Computed values

| Crystal | Symmetry | Case | Functional | Remark | Result |
|---|---|---|---|---|---|
| LaCoSi | P2_1/c | - | r²SCAN | - | universal anisotropic index 2.8 |
| Ca2HfZrO6 | P21/c | Ca vacancy | HSE | further charges may be stable | transition level (4+/3+) above E_v 0.09 eV; triple donor level (3+/2+) above E_v 0.46 eV |